MACE-MPA-0+D3(BJ) (machine-learned potential) predicts that Cu substituting for Cd (site 1 of 2) in MgCd2Zn3O6 (Pm) (1 in 4) has a substitution energy of 1.32 eV.
rSCAN predicts that Cd_Mg in half-Heusler MgNiSb (1-in-8 replacement) (remark: doubtful: it includes the strain energy of another functional's geometry) has a substitution energy of 0.95 eV.
r²SCAN predicts that Bi substituting for Se in MgHg3Se4 (P-43m) (1 in 16) has a substitution energy of 2.16 eV.
r²SCAN predicts that Ba substituting for Fr in FrNa2Cu3P2 (R-3m) (1 in 4) has a substitution energy of -0.46 eV.